1. PdNiGe (P4/nmm), +1% uniaxial strain along [110]: PET-OMat-S (machine-learned potential) ΔE vs. the undeformed cell 0.757 meV/atom, tension-positive uniaxial stress 1.729 GPa
2. Zr3TaC4 (Pm-3m), in the TaTi3C4 lattice: HSE03 computed band gap 0.0 eV
3. ScGaAlN3 (I4mm), +0.8% uniaxial strain along [001]: PBE0 computed band gap 2.7 eV
4. ordered Ga0.2Al0.8N (I-4): rMS-RPBEl atomic volume 11 Å³/atom